Simulation summary

3C-SiC (F-43m), Cl on C's site, in its lowest form at each charge | DD-r2SCAN (remark: not checked against measurements) | Ω_rel for q = +1 with EF at the valence-band maximum 10.9 Å3 | relaxation volume (charge state +1, electron reservoir at the CBM) 10.6 Å3 | rate of change of the formation energy with equibiaxial tensile strain in (001), charge +1, Fermi level at the top of the valence band -214 meV/% | dE_f/dε (uniaxial stress ∥ [110], tensile ε > 0, q = +1, EF = E_VBM) -114 meV/%